DFT results

Within r2SCAN + harmonic transition-state theory, Ge DB with Ge_2O backbonding near the GeO2/Ge(001) interface (0.9 Å into the Ge from interface 1, total charge 0, reaction: Ge-H + HF → Ge-F + H2) (remark: one path at one site in one model; only H's modes are counted, with one too many at the saddle; no tunnelling; not checked against measurements) is found to have a kinetic isotope effect on the forward rate, hydrogen over deuterium (at 125 °C) of 1.3, a kinetic isotope effect on the forward rate, hydrogen over deuterium (at 400 °C) of 1.0, a kinetic isotope effect on the reverse rate, hydrogen over deuterium (at 125 °C) of 0.9 and a kinetic isotope effect on the reverse rate, hydrogen over deuterium (at 400 °C) of 1.0.

A Si dangling bond (backed by two Si and one Ge, a centre of the Pb family) near the interface of SiO2 on Si0.75Ge0.25(001) strained to Si (0.9 Å into the Si0.75Ge0.25 from interface 1, total charge 0, reaction: Si-Cl + H2O → Si-OH + HCl) was studied in r2SCAN + harmonic transition-state theory (remark: one path at one site in one model; only H's modes are counted, with one too many at the saddle; no tunnelling; not checked against measurements), where its kinetic isotope effect on the forward rate, hydrogen over deuterium (at 125 °C) equals 1.4, its kinetic isotope effect on the forward rate, hydrogen over deuterium (at 400 °C) equals 1.3, its kinetic isotope effect on the reverse rate, hydrogen over deuterium (at 125 °C) equals 0.5 and its kinetic isotope effect on the reverse rate, hydrogen over deuterium (at 400 °C) equals 0.7.

A Si dangling bond (backed by three Si, a model of the Pb1 centre) near the interface of SiO2 on Si(001) (0.6 Å into the Si from interface 2, total charge 0, reaction: Si-H + H′2 → Si-H′ + HH′) was studied in r2SCAN + harmonic transition-state theory (remark: one path at one site in one model; only H's modes are counted; no tunnelling; the same calculation in HSE06 missed its lab check), where its kinetic isotope effect on the forward rate, hydrogen over deuterium (at 125 °C) equals 2.4, its kinetic isotope effect on the forward rate, hydrogen over deuterium (at 400 °C) equals 2.2, its kinetic isotope effect on the reverse rate, hydrogen over deuterium (at 125 °C) equals 2.3 and its kinetic isotope effect on the reverse rate, hydrogen over deuterium (at 400 °C) equals 2.2.

Within r2SCAN + harmonic transition-state theory, an O vacancy near the interface of amorphous HfO2 on amorphous InGa3Zn2O8 (0.2 Å into the amorphous HfO2 from interface 1, total charge +2, reaction: H in the O vacancy + H on a nearby anion → the vacancy + H2) (remark: one path at one site in one model; the reactants have a lower arrangement; only H's modes are counted; no tunnelling; not checked against measurements) is found to have a kinetic isotope effect on the forward rate, hydrogen over deuterium (at 125 °C) of 2.5 and a kinetic isotope effect on the forward rate, hydrogen over deuterium (at 400 °C) of 1.9.

a regular O atom near the interface of amorphous SiO2 on amorphous InGaZnO4 (0.8 Å into the amorphous InGaZnO4 from interface 1, total charge +1, reaction: O-H → H on another O, sought towards the channel's middle) was studied in r2SCAN + harmonic transition-state theory (remark: one path at one site in one model; may include a change elsewhere in the stack; only H's modes are counted, with one too many at the saddle; no tunnelling; not checked against measurements), where its kinetic isotope effect on the forward rate, hydrogen over deuterium (at 125 °C) equals 1.8, its kinetic isotope effect on the forward rate, hydrogen over deuterium (at 400 °C) equals 1.3, its kinetic isotope effect on the reverse rate, hydrogen over deuterium (at 125 °C) equals 2.1 and its kinetic isotope effect on the reverse rate, hydrogen over deuterium (at 400 °C) equals 1.5.

an N dangling bond bonded to two Si, close to the interface of Si3N4 on polar Al0.25Ga0.75N faces (5.2 Å into the amorphous Si3N4 from interface 1, the metal face, (0001), of Al0.25Ga0.75N against Si3N4, total charge +1, reaction: N-H + H on an anion → bare N + H2) was studied in r2SCAN + harmonic transition-state theory (remark: one path at one site in one model; the bonds that change differ from those named; a lower spin state wasn't relaxed; only H's modes are counted; no tunnelling; not checked against measurements), where its kinetic isotope effect on the forward rate, hydrogen over deuterium (at 125 °C) equals 11.3, its kinetic isotope effect on the forward rate, hydrogen over deuterium (at 400 °C) equals 3.7, its kinetic isotope effect on the reverse rate, hydrogen over deuterium (at 125 °C) equals 2.3 and its kinetic isotope effect on the reverse rate, hydrogen over deuterium (at 400 °C) equals 1.9.

Within r2SCAN + harmonic transition-state theory, a regular Si-O bond near the interface of Al2O3 on Si(001) (0.0 Å into the Si from interface 1, the upper (001) face of Si against Al2O3, total charge 0, reaction: Si-O + H2 → Si-H + H-O) (remark: one path at one site in one model; only H's modes are counted; no tunnelling; not checked against measurements) is found to have a kinetic isotope effect on the forward rate, hydrogen over deuterium (at 125 °C) of 1.4, a kinetic isotope effect on the forward rate, hydrogen over deuterium (at 400 °C) of 1.6, a kinetic isotope effect on the reverse rate, hydrogen over deuterium (at 125 °C) of 2.8 and a kinetic isotope effect on the reverse rate, hydrogen over deuterium (at 400 °C) of 2.0.

Within r2SCAN + harmonic transition-state theory, an O vacancy near the interface of amorphous HfO2 on amorphous In3GaZn2O8 (2.9 Å into the amorphous In3GaZn2O8 from interface 1, total charge +1, reaction: H in the O vacancy → the vacancy + H on a nearby anion) (remark: one path at one site in one model; only H's modes are counted; no tunnelling; not checked against measurements) is found to have a kinetic isotope effect on the forward rate, hydrogen over deuterium (at 125 °C) of 1.7 and a kinetic isotope effect on the forward rate, hydrogen over deuterium (at 400 °C) of 1.5.